Computed values

Crystal  Space group  System  Theory  Remark  Result  experimental value
Ta3NbMo2C6  P3m1  -  r2SCAN  -  D(E) averaged from about 0.4 eV below to about 0.4 eV above EF 0.395 states/eV per atom  -
Cu2InAlO4  #12  -  PET-OMAD-S (machine-learned potential)  -  V/N 11.8 Å³/atom  -
Hf3RuN4  #65  with the lattice vectors of Hf3TiN4  HISS  -  calculated energy band gap 0.00 eV  -
Mo2IrRh  #123  -  HSE06  -  formation enthalpy -0.29 eV/atom  -
ZrTiTe4  C2/m  at 3 GPa  rVV10  -  D(E) averaged from about 0.2 eV below to about 0.2 eV above EF 0.405 states/eV per atom  -
InAlBP3  #8  -  PET-OMat-S (machine-learned potential)  -  V/N 18.9 Å³/atom  -
ZrAgGa5  #123  -  PBEsol  -  compression modulus 88 GPa  -
Na3Ca3AsSb2  P-62m  -  PBEsol+D3(BJ)  -  formation enthalpy -0.85 eV/atom  -
La3Y3MgIn2Al3  #44  -  optB88-vdW  doubtful: it includes the strain energy of another functional's geometry  formation enthalpy -0.41 eV/atom  -
SrCu2O2  #141  -  HSE06  -  V/N 14.8 Å³/atom  -
TlBiSe2  #160  -  AM05+U  -  V/N 29.6 Å³/atom  -
LiNbO3-type MgTiO3  -  -  HSE06  -  calculated energy band gap 5.13 eV  MgTiO3 (R-3): band gap = 3.7 eV (298 K)
Ir2Cu2Pt  #12  -  mBEEF  -  V/N 13.1 Å³/atom  -
BaSrPtO3  #12  -  r2SCAN+rVV10  -  calculated minimum direct energy gap 1.222 eV  -
LiSi2P3  #44  -  PBEsol  -  formation enthalpy -0.30 eV/atom  -
La2AuZnSi2  #187  -  PET-OMAD-S (machine-learned potential)  -  compression modulus 84 GPa  -